Simulation summary

| Compound | System | Method | avg. bond length (stretching bonds) [angstrom] |
|---|---|---|---|
| α-cristobalite SiO2(101) slab bearing 4.9 single silanols (≡Si-OH) per square nanometer of surface | band of the Si-O stretch of OH bonded to Si (mixed with the motion of the slab's own bonds; bend of OH bonded to Si; the higher in wavenumber of 2 such; 2 modes per cell) at the reacting site before the step O-MoCl4* + BEt3 → O-MoEtCl3* + BEt2Cl (earlier: MoCl5 binds at O-H and loses Cl as HCl), 1.6 nm² cell | PBEsol | 1.633 |